First-principles data

* amorphous SiO2 with 4.1 OH per nm², etch step (*O)2SiF(OH) + HF(g) + H2O(g) → (*O)SiF2(OH) + *OH + H2O(g) (HF breaking the Si-O back bond, with H2O as the proton's relay), at a site where one Si atom starts bonded to F at 1.59, O at 1.59, O at 1.61, O at 1.63 Å, 1.45 nm² cell: r2SCAN+rVV10 (remark: not checked against measurements; a better way to the gas may need less; one patch of a glass that a learned potential made; one site of one small amorphous model; the reference surface relaxed to a lower form; the surface is metastable, as it has a lower form) desorption energy of the volatile product 0.72 eV